{"formula": "ZnCo3V4O14", "sg": "P63", "xc": "a learned potential, on a structure that the potential relaxed and DFT didn't", "volume after relaxation with a machine-learning interatomic potential instead of DFT [Å³/atom]": 15.22, "E_f (MLIP energy and geometry, not DFT-relaxed) [eV/atom]": -1.882, "MLIP energy above competing phases (MLIP-relaxed structure, no DFT relaxation) [meV/atom]": 184}
{"formula": "MnCo2Ga4", "sg": "P4/mmm", "xc": "a learned potential, on a structure that the potential relaxed and DFT didn't", "volume after relaxation with a machine-learning interatomic potential instead of DFT [Å³/atom]": 13.57, "E_f (MLIP energy and geometry, not DFT-relaxed) [eV/atom]": -0.227, "MLIP energy above competing phases (MLIP-relaxed structure, no DFT relaxation) [meV/atom]": 61}